| crystal | symmetry | theory | remark | result |
|---|---|---|---|---|
| NiIn<sub>2</sub>GeO<sub>6</sub> | #20 | r²SCAN+U | - | largest local moment 1.70 μ_B; magnetization 0.00 T; lowest energy among non-FM spin configurations, referenced to FM -2 meV per magnetic atom |
| LiSr<sub>6</sub>Cu<sub>2</sub>O<sub>9</sub> | #71 | r²SCAN+U | the magnetic order is undecided | largest local moment 0.34 μ_B; magnetization 0.00 T |
| NaMnCrO<sub>4</sub> | #74 | r²SCAN+U | - | largest local moment 2.79 μ_B; magnetization 0.92 T; lowest energy among non-FM spin configurations, referenced to FM 8 meV per magnetic atom |
| Ba<sub>5</sub>NiO<sub>2</sub> | #12 | r2SCAN | - | largest local moment 0.21 μ_B; magnetization 0.00 T; absolute spin polarisation at the Fermi level 0.00 %; lowest energy among non-FM spin configurations, referenced to FM -36 meV per magnetic atom |